{"formula": "the reaction Al(acac)Cl* → Al(acac)* + Cl* on Al/Ru-terminated RuAl(110)", "case": "acac: acetylacetonate", "xc": "r2SCAN+rVV10//rev-vdW-DF2", "remark": "the same calculation in rev-vdW-DF2 missed its lab check; the slab's lower magnetic state isn't used", "ETS − EIS, with the adsorbed reactant as initial state [eV]": 0.65}